monoclinic RbC₄O₃N₂H₄Br (space group P2₁/c, monoclinic); HSE06; theoretical bandgap: 4.43 eV
monoclinic LuIn₇Si₈O₂₈ (space group C2, monoclinic), spin-unpolarized; r2SCANh; theoretical bandgap: 4.73 eV
Hg3TeSe2 (space group Cc); HSE06; theoretical bandgap: 0.00 eV
orthorhombic Hf₂ZrN₄ (space group Cmcm, orthorhombic); HSE06; theoretical bandgap: 0.75 eV
Bi2TeO6 (space group Cmce); r2SCAN+rVV10; theoretical bandgap: 2.07 eV
monoclinic TbBiCl₆ (space group C2, monoclinic); HSE06 (remark: 4f levels left out); theoretical bandgap: 5.08 eV
Sc5TiN6 (space group C2/m); r2SCANh; theoretical bandgap: 0.00 eV
tetragonal AgCd₂AlO₄ (space group I4̄2m, tetragonal); DD-r2SCANH with spin-orbit coupling; theoretical bandgap: 2.01 eV
tetragonal Cu₆TaVS₈ (space group P4̄m2, tetragonal); HSE06; theoretical bandgap: 2.18 eV
Mg4V2O9 (space group P-3c1); HSE06; theoretical bandgap: 3.51 eV
tetragonal Na₂BrCl (space group P4/mmm, tetragonal); HSE06; theoretical bandgap: 5.88 eV
monoclinic Cd₂PCl₂ (space group P2₁/c, monoclinic); DD-RSH-CAM with spin-orbit coupling; theoretical bandgap: 2.86 eV